Simulation summary

We ran r2SCAN on a Bi_Te^0 center (site 5 of 6) in a sheet of BiSb2ScTe6 (cell size N_atoms = 20) and found that its height between the outermost atoms is 7.462 Å, its mean outward shift of the defect site's first shell of neighbours is -0.065 Å and its largest shift of a host atom is 0.111 Å.